Compound & Space group & Functional & ΔH$_{f}$ [eV atom⁻¹] \\
\hline
Zn2GeO4 & Pbam & r2SCAN & -1.67 \\
Li3Ag2AuAt6 & P31m & PBEsol & -0.62 \\